Simulation summary

According to PBE+D3(BJ), Ga4TeSeS2 (P3m1, No. 156) has a volume of 24.5 Å³/atom.
At the DFT (PBE) level, HgPb2Se3 (Immm, No. 71) shows a volume of 28.1 Å³/atom.
According to PBE+D3(BJ), VAsCl (P3m1, No. 156) (+2% biaxial strain in the (0001) plane) has a volume of 17.8 Å³/atom.
According to CHGNet 0.3.0 (machine-learned potential), Hg2TeS (P4/mmm, No. 123) (remark: doubtful: it relaxed to a cell whose proportions differ from the given one's by over 8%) has a volume of 27.1 Å³/atom.